HSEsol gives CdPb₃Se₄ (space group Pm3̄m) (remark: doubtful: the cell and its end members may not have kept one structure) a mixing enthalpy with respect to Fm3̄m PbSe and Fm3̄m CdSe of 46.55 meV/atom.